adsorbate-free Ru(0001) against model SiOCH (methylated a-SiO2, 2.8 Si-bound CH3 and 1.4 OH per square nanometre), initial uptake of tricarbonyl(trimethylenemethane)ruthenium after the inhibitor 1,2,4-triazole (100 Pa; a full layer wherever it stays), precursor pressure of 10 Pa by transition-state theory on optB88-vdW//r2SCAN+rVV10 (no better than guessing on published processes) (remark: r2SCAN+rVV10 missed its lab check on sticking probabilities; first steps on ideal surfaces, not a film's selectivity; one patch of a glass that a learned potential made; the limits are for a further step that takes 1 s or no time; the slab may have a lower form; this approach missed its lab check on selectivity; uptake on Ru(0001) may be too high; uptake on SiOCH may be too low) -> lower limit of log10 r_uptake(Ru(0001)) − log10 r_uptake(SiOCH) at 250 °C -0.6, lower limit of log10 r_uptake(Ru(0001)) − log10 r_uptake(SiOCH) at 350 °C -2.5, maximum log10 ratio of uptake rates, Ru(0001) over SiOCH, at 250 °C (upper bound) 1.1, maximum log10 ratio of uptake rates, Ru(0001) over SiOCH, at 350 °C (upper bound) 3.3